A neutral indium-on-magnesium antisite (In(Mg)) in MgIn₂Se₄ (space group Fd3̄m, no. 227) (28-atom host supercell) was studied in r²SCAN, where its mean outward shift of the defect site's first shell of neighbours equals 0.032 Å and its largest shift of a host atom equals 0.066 Å.

CdO (space group Fm3̄m, no. 225) was studied in PET-OMat-S (machine-learned potential), where its bulk modulus equals 123 GPa. Experiment gives it a bulk modulus of 140 GPa.

Within r²SCAN, a thin (101)-oriented layer of Mg₅Y (t_film ≈ 13 Å, surface ∥ parent {301}_tet, Ag replacing the outermost Mg) is found to have a density of states within about 0.2 eV of the Fermi level of 0.620 states/eV per atom.

CoNiCu₂(112̄0) (space group P3m1, no. 156) (film thickness 6.2 Å) was studied in PBEsol, where its surface energy equals 2.34 J/m2.